coesite (SiO2) [C2/c], Al substituting for Si (site 2 of 2), 1 in 8 / PBE / a 7.378 Å / unit-cell edge length b 12.75 Å / lattice parameter c 7.380 Å / average bond length at the dopant site (4 nearest neighbors) 1.749 Å / volume change per atom 4.273 %
(010)-oriented tantalum pentoxide surface [Pmmn, No. 59], 19.7 Å film / HSE06@PBE / electron affinity (EA) 3.90 eV [measured: Ta2O5 (phase not stated): electron affinity 3.2 eV]